Calculated properties

An In atom (neighbours O at 2.10, 2.11, 2.28 and 2.29 Å; nearest metal Ga at 3.21 Å; 2.12 Å from the defect) with the most spin in its sphere at an O vacancy (charge +1; the missing O was bonded to 4 In; nearest metals In at 2.1 Å, In at 2.2 Å, In at 2.6 Å, In at 2.6 Å and In at 3.7 Å) in amorphous InGaZnO_x (In/Ga/Zn molar ratio 3/1/1) was studied in r²SCAN (remark: a learned potential made the glass; it may ionize in a larger cell; this form is never the stable one in HSE06), where its s-orbital spin population in the atom's PAW sphere equals 0.073 electrons, its p component of the local spin magnetization in the PAW sphere equals 0.042 electrons and its l = 2 spin population in the atom's PAW augmentation sphere equals 0.008 electrons.

Within RPBE on rescaled rev-vdW-DF2 geometries, substitutional S at the Si site 2.1 Å below the Ru/Si-terminated CsCl-type RuSi(110) surface (remark: the same calculation in rev-vdW-DF2 missed its lab check on pure metals) is found to have an E_f(S_Si) referenced to H2S(g) − H2(g) and solid Si of 2.35 eV and a segregation energy relative to the equivalent site 4.2 Å below the surface (negative if this site is favored) of -0.21 eV.